First-principles data

| Compound | System | Functional | Remark | Result |
|---|---|---|---|---|
| interstitial O near the interface of Al2O3 on 4H-SiC(0001) | 0.4 Å into the amorphous Al2O3 from interface 2, the C face, (000-1), of 4H-SiC against Al2O3, bonded to 3 Si at charge +2, bonded to 2 Al + 1 C at charge -2, Fermi level at the VBM of 4H-SiC, against O2 molecules | DFT-HSE06 | one site in one model; includes a wider rearrangement of the stack; the defect moves or rebonds away from this site; not checked against measurements | formation energy (charge -2) 0.11 eV |
| CH3O adsorbed on Mo(110) precovered with 1.1 PhMe per nm² | 1.75 nm² surface supercell | optB88-vdW//rev-vdW-DF2 | the same calculation in rev-vdW-DF2 missed its lab check on clean surfaces | formation energy (against CH4(g), H2O(g) and H2(g)) -0.57 eV |
| interstitial F in amorphous In-Ga-Zn oxide (In:Ga:Zn = 1:3:2) | at a site where it rests at charge -1 as a fluoride ion, with F bonded to Zn at 1.95 Å, Ga at 1.98 Å, Fermi level at the conduction band minimum, against ½F2 | DD-PBE0 | a learned potential made the glass; not checked against measurements; one site in one model | formation energy (charge -1) -4.04 eV |
| CHOH adsorbed on Ir(111) with a precoverage of 3.9 CO nm⁻² | 1.03 nm² surface supercell | rev-vdW-DF2 | this method missed its lab check on clean surfaces | formation energy (against CH4(g), H2O(g) and H2(g)) 1.17 eV; change in adsorption energy from the clean surface (positive if weaker) 0.24 eV |
| HCO adsorbate on Rh(211) precovered with acetylacetonate (acac) at an areal density of 1.7 nm⁻² | 1.78 nm² cell, acac: acetylacetonate | rev-vdW-DF2 | this method missed its lab check on clean surfaces | formation energy (against CH4(g), H2O(g) and H2(g)) 0.99 eV |
| Mo(HCl)(NH$_2$)Cl$_4$ on Mo/N-terminated β-Mo$_2$N(001) | - | r2SCAN+rVV10//rev-vdW-DF2 | the same calculation in rev-vdW-DF2 missed its lab check; may include the slab's own magnetism; some starts fell apart, so it may be short-lived | formation energy (against Mo(s), HCl(g), NH3(g) and H2(g)) -6.59 eV |
| oxygen vacancy close to the interface between amorphous SiO$_2$ and ($\bar{2}$01) β-Ga$_2$O$_3$ | 0.9 Å into the β-Ga2O3 from interface 2, at a site bonded to 3 Ga, Fermi level at the VBM of β-Ga2O3, against O2 molecules | HISS | one site in one model; not checked against measurements | formation energy (charge +1) 1.99 eV; formation energy (charge 0) 4.58 eV |
| Hf/N-terminated HfN(100) with adsorbed CH$_3$CH | - | r2SCAN+rVV10//rev-vdW-DF2 | the same calculation in rev-vdW-DF2 missed its lab check | formation energy (against CH4(g) and H2(g)) 1.72 eV |
| SiF$_3$ on Si-terminated MnP-type RhSi(011) (cell axes b < a < c) pre-covered with 15.2 Si/nm² | 1.58 nm² surface supercell | r2SCAN+rVV10//rev-vdW-DF2 | the same calculation in rev-vdW-DF2 missed its lab check on clean surfaces | formation energy (against HF(g), SiH4(g) and H2(g)) -4.83 eV; change in adsorption energy from the clean surface (positive if weaker) 0.36 eV |
| AlH(iPr-amd) adsorbed on Al-terminated NiAl(100) | iPr-amd: N,N'-diisopropylacetamidinate | RPBE//rev-vdW-DF2 | the same calculation in rev-vdW-DF2 missed its lab check | formation energy (against Al(s), CH4(g), NH3(g) and H2(g)) 7.27 eV |
| N on O's site near the interface of amorphous HfO2 on amorphous InGaZn4O7 | 0.2 Å into the amorphous InGaZn4O7 from interface 2, at a site bonded to 2 Hf + 1 Zn, Fermi level at the VBM of amorphous InGaZn4O7, against N2 molecules and O2 molecules | HISS | one site in one model; not checked against measurements | formation energy (charge +2) -0.13 eV; formation energy (charge +1) 2.49 eV; formation energy (charge 0) 5.38 eV; formation energy (charge -1) 8.69 eV |
| a Ga vacancy near the interface of Al2O3 on As-terminated In0.5Ga0.5As(001) | 8.3 Å into the In0.5Ga0.5As from interface 1, the upper As-terminated (001) face of In0.5Ga0.5As against Al2O3, at a site bonded to 4 As, Fermi level at the VBM of In0.5Ga0.5As, against α-Ga | HISS | one site in one model; a hybrid's energy for a metal is a doubtful reference; not checked against measurements | formation energy (charge -3) 5.81 eV |
| SiH$_2$I/TaSi$_2$(10$\bar{1}$2) (Si termination, N(CH$_3$)$_2$ precoverage 3.9 nm⁻²) | 1.53 nm² surface supercell | optB88-vdW//rev-vdW-DF2 | the same calculation in rev-vdW-DF2 missed its lab check on clean surfaces; the surface itself rearranges; the layer rearranges into a higher form than its reference, and a lower one may exist; an adsorbed state may be short-lived | formation energy (against SiH4(g), HI(g) and H2(g)) -1.09 eV; change in adsorption energy from the clean surface (positive if weaker) 0.65 eV |
| CH$_3$CHC adsorbed on Al/Cu-terminated θ-CuAl$_2$ (101) slab | - | RPBE//rev-vdW-DF2 | the same calculation in rev-vdW-DF2 missed its lab check | formation energy (against CH4(g) and H2(g)) 4.03 eV |
| C on Si's site near the interface of nitrided SiO2 on the polar faces of 4H-SiC | 6.4 Å into the 4H-SiC from interface 2, the C face, (000-1), of 4H-SiC against nitrided SiO2, at a site bonded to 4 C, Fermi level at the VBM of 4H-SiC, against graphite and Si | HISS | one site in one model; not checked against measurements | formation energy (charge 0) 4.19 eV |
| interstitial-type O defect near the boundary of non-crystalline HfO$_2$ on non-crystalline InGaZnO$_4$ | 5.5 Å into amorphous HfO$_2$ from interface 2, bonded to 2 Hf + 1 O at charge +2 and to 3 Hf at charge -2, E$_F$ at the VBM of amorphous InGaZnO$_4$, relative to O$_2$ molecules | DFT-HSE06 | one site in one model; not converged with the cell's size; not checked against measurements | formation energy (charge -2) 4.99 eV |
| a Si vacancy near the interface of SiO2 on Si0.75Ge0.25(001) strained to Si | 3.5 Å into the Si0.75Ge0.25 from interface 1, at a site bonded to 1 Ge + 3 Si, Fermi level at the VBM of Si0.75Ge0.25, against Si | DFT-r2SCAN | one site in one model; a nearby site is lower; a lower state of another sort isn't counted; includes a wider rearrangement of the stack; not converged with the cell's size; not checked against measurements | formation energy (charge -1) 4.01 eV |
| SiH$_3$SiHSiH$_3$ adsorption on NiSi(111) terminated by both Ni and Si, bearing 1.9 preadsorbed ethylcyclopentadienyl ligands per nm² | 1.54 nm² surface supercell | optB88-vdW//rev-vdW-DF2 | the same calculation in rev-vdW-DF2 missed its lab check on clean surfaces | formation energy (against SiH4(g) and H2(g)) -1.31 eV |
| SiH$_2$I on Si-terminated C54 TiSi$_2$(111) with preadsorbed CH$_3$CH(CH$_3$)O (4.4 nm⁻²) | 1.36 nm² surface supercell | r2SCAN+rVV10//rev-vdW-DF2 | the same calculation in rev-vdW-DF2 missed its lab check on clean surfaces; the surface itself rearranges; the layer rearranges into a higher form than its reference, and a lower one may exist; the layer has a lower arrangement that the search missed; the search may have missed a lower arrangement of the layer | formation energy (against SiH4(g), HI(g) and H2(g)) -0.63 eV; change in adsorption energy from the clean surface (positive if weaker) 0.84 eV |
| Co/Si-terminated CoSi$_2$(110) with adsorbed CHN(CH)CH$_2$CH$_2$N | - | RPBE//rev-vdW-DF2 | the same calculation in rev-vdW-DF2 missed its lab check | formation energy (against CH4(g), NH3(g) and H2(g)) 6.05 eV |
| interstitial H near the interface of orthorhombic HfO2(100) on amorphous SiO2 | 6.1 Å into the orthorhombic HfO2 from interface 2, bonded to 1 O at charge +1, bonded to 2 Hf at charge -1, Fermi level at the VBM of orthorhombic HfO2, against H2 molecules | DFT-r2SCAN | one site in one model; its depth differs with its charge; not checked against measurements | formation energy (charge +1) -1.96 eV |
| AlH(CH3) adsorbed on Al-terminated Al3Ta(110) precovered with 8.6 CH3O per nm² | 1.4 nm² cell | rev-vdW-DF2 | this method missed its lab check on clean surfaces; the surface itself rearranges; the layer rearranges into a lower form than its reference; an adsorbed state may be short-lived; the layer has a lower arrangement that the search missed | formation energy (against Al(s) and CH4(g)) 0.53 eV; change in adsorption energy from the clean surface (positive if weaker) 0.49 eV |
| interstitial O near the interface of HfO$_2$/SiO$_2$ on Si(110) | 4.1 Å into the amorphous HfO2 from interface 3, the second interface of SiO2 with HfO2, bonded to 2 Hf + 1 O at charge 0, bonded to 3 Hf at charge -2, Fermi level at the VBM of Si, against O2 molecules | HISS | one site in one model; not checked against measurements | formation energy (charge 0) 0.52 eV |
| interstitial Zn near the interface of amorphous SiO2 on amorphous InGaZnO4 (model 2) | 0.7 Å into the amorphous SiO2 from interface 1, bonded to 4 O at charge +2, bonded to 4 O at charge 0, Fermi level at the VBM of amorphous InGaZnO4, against hcp Zn | DFT-HSE06 | one site in one model; includes a wider rearrangement of the stack; a hybrid's energy for a metal is a doubtful reference; not checked against measurements | formation energy (charge +2) -5.52 eV; formation energy (charge 0) -0.14 eV |
| interstitial-type H defect near the boundary of non-crystalline Y$_2$O$_3$ on non-crystalline SiO$_2$ | 5.6 Å into the amorphous Y2O3 from interface 2, bonded to 1 O + 1 Y at charge +1, bonded to 4 Y at charge -2, Fermi level at the VBM of amorphous Y2O3, against H2 molecules | HISS | one site in one model; its depth differs with its charge; not checked against measurements | formation energy (charge -1) 3.38 eV; formation energy (charge -2) 9.45 eV |
| interstitial hydrogen close to the interface of SiO$_2$ with the (001) face of silicon (model 3) | 1.3 Å into a-SiO$_2$ from interface 1, 1 Si neighbours at q = +1, 1 Si neighbours at q = -1, E$_F$ = E$_{VBM}$(Si), vs. H$_2$ molecules | DFT-HSE06 | one site in one model; its rebonding leaves an atom further out short of a bond; not checked against measurements | formation energy (charge -1) 2.16 eV |
| interstitial-type O defect near the boundary of non-crystalline Al$_2$O$_3$ on non-crystalline InGaZn$_4$O$_7$ | 5.7 Å from interface 1 inside amorphous InGaZn$_4$O$_7$, coordinated by 1 Ga + 2 Zn in the +1 charge state and by 3 Ga in the -2 state, Fermi level at the a-InGaZn$_4$O$_7$ valence-band maximum, isolated O$_2$ molecule as reference | DFT-HSE06 | one site in one model; the defect moves or rebonds away from this site; not checked against measurements | formation energy (charge +1) -0.19 eV; formation energy (charge 0) 0.94 eV |
| near-interface O_i at the GaN(1$\bar{1}$00)/SiO$_2$ interface | 0.5 Å into the amorphous SiO2 from interface 1, bonded to 2 Si at charge 0, Fermi level at the VBM of GaN, against O2 molecules | HISS | one site in one model; the defect moves or rebonds away from this site; not checked against measurements | formation energy (charge 0) -1.71 eV |
| N_O near the a-Al$_2$O$_3$/a-In$_3$GaZn$_2$O$_8$ interface | 2.4 Å into the amorphous In3GaZn2O8 from interface 1, at a site bonded to 2 Ga + 1 Zn, Fermi level at the VBM of amorphous In3GaZn2O8, against N2 molecules and O2 molecules | HISS | one site in one model; includes a wider rearrangement of the stack; not converged with the cell's size; its depth differs with its charge; not checked against measurements | formation energy (charge +5) -6.78 eV |
| O vacancy close to the GaN(0001)/HfO$_2$ interface | 3.5 Å inside the a-HfO$_2$ layer, measured from interface 2 with the N-face (000$\bar{1}$) of GaN, site bonded to 4 Hf atoms, with the Fermi level at the GaN VBM and the O$_2$ molecule as the chemical-potential reference | DFT-HSE06 | one site in one model; not checked against measurements | formation energy (charge +1) 3.00 eV; formation energy (charge 0) 6.30 eV |
| CH2CCHC adsorbed on Al-terminated Ni2Al3(10-11) | - | optB88-vdW//rev-vdW-DF2 | the same calculation in rev-vdW-DF2 missed its lab check | formation energy (against CH4(g) and H2(g)) 4.09 eV |
| atomic Si adsorbed on Si-terminated IrSi(011) (axes b < a < c) precovered with 7.6 Si per nm² | 1.57 nm² cell | RPBE//rev-vdW-DF2 | the same calculation in rev-vdW-DF2 missed its lab check on clean surfaces | formation energy (against SiH4(g) and H2(g)) -0.20 eV; change in adsorption energy from the clean surface (positive if weaker) 0.31 eV |